Simulation summary

PBEsol gives Ti3CuN (P6_3/mmc, #194) a computed bandgap of 0.00 eV.
r2SCAN gives RbMgP3O6 (R3) a V/N of 16.2 Å^3/atom.
r2SCAN predicts that ZrNiSi4 (R-3m, #166) (on the lattice of TiNiSi4) has a DOS within ~0.2 eV of EF of 0.229 states/eV per atom.
r2SCAN predicts that Mo4GeSn3 (P-6m2, #187) has a DOS within ~0.2 eV of EF of 0.618 states/eV per atom.
PBEsol gives Cd3Zn3SeTe5 (P3m1) a V/N of 30.0 Å^3/atom.
PBEsol+DMFT gives FeV (Pm-3m, #221) (-2% biaxial strain in the (001) plane) a long-time d-shell moment in the paramagnet (maximum over sites) of 0.861 μ_B, a max. d-shell μ_inst of 1.913 μ_B and a ratio of the quasiparticle effective mass to the band mass of 2.042.
r²SCAN+D3(BJ) gives GaNbO4 (Cmcm) a computed minimum direct band gap of 4.402 eV.
r²SCAN+D3(BJ) predicts that GeBiTe3 (R-3, #148) (+1.5% uniaxial strain along [1-100]) has a lowest optical-branch frequency at the BZ center (negative for an imaginary mode) of 30.39 cm⁻¹.
LDA gives Pb4HgSe2Te3 (R3m, #160) a lowest optical-branch frequency at the BZ center (negative for an imaginary mode) of 30.98 cm⁻¹.
r2SCAN predicts that MgZn4S3Se2 (R3m, #160) has a static dielectric constant κ of 8.4.
HSE06 gives Cu2CdSnTe4 (I-42m) (+1.5% uniaxial strain along [100]) a computed minimum direct band gap of 0.699 eV, a strain-induced change in total energy of 0.762 meV/atom and a longitudinal stress in uniaxial tension (+) or compression (−) of 0.538 GPa.
r²SCAN+rVV10 gives Ir4Ni (R-3m, #166) (-2% biaxial strain in the (0001) plane) a V/N of 13.1 Å^3/atom.